Simulation summary

Al₆CuNi₃Pt₂ (space group Amm2, no. 38), Mn atom occupying a Pt lattice site (next to 8 Al, 1 Cu, 1 Ni and 4 Pt), 1 out of 4; DFT (PBEsol); average DOS within approximately ±0.4 eV of the Fermi level 0.348 states/eV per atom
AlS₃Y₄ (space group Cmmm, no. 65), O atom occupying a S lattice site (site 2 of 2), 1 out of 12; HISS; average DOS within approximately ±0.4 eV of the Fermi level 0.283 states/eV per atom
LaMgSn (space group I4/mmm, no. 139), neutral vacancy on the Sn sublattice, 30-atom supercell; DFT (PBEsol); average DOS within approximately ±0.4 eV of the Fermi level 0.615 states/eV per atom
HfMn₂Pt₉ (space group P4/mmm, no. 123); DFT (PBEsol); average DOS within approximately ±0.4 eV of the Fermi level 0.702 states/eV per atom; degree of spin polarisation around E_F 32.30 %; maximum site-projected spin moment 3.812 μ_B
BiFeO₄ (space group I4₁md, no. 109); DFT (r2SCAN); average DOS within approximately ±0.4 eV of the Fermi level 0.151 states/eV per atom; degree of spin polarisation around E_F -7.82 %; maximum site-projected spin moment 2.885 μ_B
Fe₃PdTi₄ (space group P4/mmm, no. 123), neutral vacancy on the Fe sublattice (site 3 of 3), 32-atom supercell; r2SCAN+rVV10 (remark: doubtful); average DOS within approximately ±0.4 eV of the Fermi level 0.724 states/eV per atom; degree of spin polarisation around E_F -10.74 %; M_tot per cell 3.348 μ_B; maximum site-projected spin moment 2.066 μ_B
BaMg2AgGa (space group I4mm), neutral Ga-on-Ag antisite, 25-atom cell; hybrid DFT (HSE06); average DOS within approximately ±0.4 eV of the Fermi level 0.516 states/eV per atom
CaSb₂Ti (space group R-3m, no. 166), Hf atom occupying a Ti lattice site, 14.3% Hf-doped; hybrid DFT (HSE06); average DOS within approximately ±0.4 eV of the Fermi level 0.248 states/eV per atom
NbNi₂Rh (space group Pmmn, no. 59); r2SCAN+rVV10; average DOS within approximately ±0.4 eV of the Fermi level 0.614 states/eV per atom
Ge₂OSc₄ (space group I4/mmm, no. 139), Sn atom occupying a Ge lattice site, 1 out of 10; DFT (r2SCAN); average DOS within approximately ±0.4 eV of the Fermi level 0.749 states/eV per atom
Nb₄S₂Se₂Ta (space group C2/m, no. 12); DFT (PBEsol); average DOS within approximately ±0.4 eV of the Fermi level 0.510 states/eV per atom
AgGaSc₂ (space group Fm-3m, no. 225), Pt atom occupying a Ga lattice site, 1 out of 8; DFT (PBEsol); average DOS within approximately ±0.4 eV of the Fermi level 0.817 states/eV per atom
CaNi5In (space group C2/m), Ag substituting for Ni (6-fold site), 1 in 30; DFT (r2SCAN); average DOS within approximately ±0.4 eV of the Fermi level 0.832 states/eV per atom; degree of spin polarisation around E_F -36.31 %; M_tot per cell 7.843 μ_B; maximum site-projected spin moment 0.478 μ_B
GaMg₂Ti (space group P4/mmm, no. 123), Sc atom occupying a Ti lattice site, 1 out of 8; hybrid DFT (HSE06); average DOS within approximately ±0.4 eV of the Fermi level 0.418 states/eV per atom
As₂W (space group C2/m, no. 12), vanadium atom occupying a W lattice site, 1 out of 12; DFT (r2SCAN); average DOS within approximately ±0.4 eV of the Fermi level 0.400 states/eV per atom
Ba₂Pd₄ScSn₃ (space group P-4m2, no. 115), neutral Pd antisite on the Sn site (5-fold site), 30-atom supercell; DFT (r2SCAN); average DOS within approximately ±0.4 eV of the Fermi level 0.630 states/eV per atom